Calculated properties

transition-state theory on HSE06-D3(BJ)//r2SCAN+rVV10 run on (-111) surface of monoclinic HfO2, hydroxylated with 2.3 terminal and 2.3 bridging OH per nm², reaction O-H* + SiI4 → O-SiI3* + HI (first ligand exchange), periodic cell with a 1.31 nm² cross section (remark: r2SCAN+rVV10 missed its lab check on barriers; a higher saddle may lie on the way; the reference surface relaxed to a lower form; the saddle may be that of another motion; the surface rearranged as it relaxed) finished: log10 of the rate constant of crossing the barrier from an intermediate in s⁻¹, 100 °C = 4.1, log10 of the rate constant of crossing the barrier from an intermediate in s⁻¹, 200 °C = 6.0, log10 of the rate constant of crossing the barrier from an intermediate in s⁻¹, 300 °C = 7.3, log10 of the rate constant of crossing the barrier from an intermediate in s⁻¹, 400 °C = 8.2
DFT-PBEsol run on α-cristobalite SiO2(101) with 4.9 single silanols per nm², band of the torsion of OH bonded to Si (mixed with the torsion of OH bonded to Ge; one mode per cell) at the reacting site before the step Ge-O-H* + Hf(NMe2)4 → Ge-O-Hf(NMe2)3* + HNMe2 (earlier: GeCl4 binds at O-H and loses Cl as HCl, then H2O replaces the grafted group's Cl with OH, releasing HCl (three times)), 1.6 nm² cell (remark: not checked against measurements; less sure, as it couples to atoms that were held) finished: IR intensity per cell from the dynamic dipole normal to the surface = 1.3 km/mol